Computed values

InTe (space group Fm-3m) / PBEsol + spin-orbit coupling / highest phonon energy: 15 meV
intermetallic Mg2Ni3Al (space group R-3m) / r²SCAN / highest phonon energy: 54 meV
BaAuSn3 (space group I4mm) / PBEsol + spin-orbit coupling / highest phonon energy: 21 meV
half-Heusler ZrCoBi, p-type conduction / PBEsol on HSE06 bands + spin-orbit coupling / highest phonon energy: 32 meV
WSi (tungsten silicide) (space group P4/nmm) / PBEsol + spin-orbit coupling / highest phonon energy: 52 meV
MgPdSn (space group F-43m) / PBEsol + spin-orbit coupling / highest phonon energy: 30 meV
TiS (titanium monosulfide) (space group P63/mmc) / r²SCAN / highest phonon energy: 47 meV
intermetallic Ti2Ag (space group I4/mmm) / r²SCAN / highest phonon energy: 37 meV
intermetallic MgIn3 (space group Pm-3m) / r²SCAN / highest phonon energy: 21 meV
hexagonal zinc telluride (space group P63mc), free carriers (electrons) / PBEsol on HSE06 bands + spin-orbit coupling / highest phonon energy: 26 meV
rock-salt zirconium carbide / r²SCAN / highest phonon energy: 84 meV
intermetallic TiNbCu4 (space group Immm) / r²SCAN / highest phonon energy: 37 meV
chalcopyrite silver gallium sulfide (space group I-42d), p-type conduction / PBEsol on HSE06 bands + spin-orbit coupling (remark: The power factor isn't converged with the carriers' mesh of wavevectors) / highest phonon energy: 48 meV
ScAg3 (space group Pmmn) / r²SCAN / highest phonon energy: 26 meV
BaPdSi3 (space group I4mm) / r²SCAN / highest phonon energy: 41 meV
V6SnSb (vanadium tin antimonide) (space group Pm-3) / r²SCAN / highest phonon energy: 34 meV
intermetallic LaRhIr (space group Imma) / r²SCAN / highest phonon energy: 27 meV
RuPdP (ruthenium palladium phosphide) (space group F-43m) / r²SCAN / highest phonon energy: 50 meV
Mg2Ni3P (magnesium nickel phosphide) (space group R-3m) / r²SCAN / highest phonon energy: 49 meV
intermetallic VNi2Zn (space group P4/mmm) / r²SCAN / highest phonon energy: 39 meV
Sr2Au3ZnGe4 (strontium gold zinc germanide) (space group P-4m2) / r²SCAN / highest phonon energy: 26 meV
LaAgSb2 (lanthanum silver antimonide) (space group P4/nmm) / PBEsol + spin-orbit coupling / highest phonon energy: 20 meV
intermetallic Sr2IrPt3Al4 (space group P-4m2) / r²SCAN / highest phonon energy: 44 meV
Ti4GeSi7 (space group I212121) / r²SCAN / highest phonon energy: 53 meV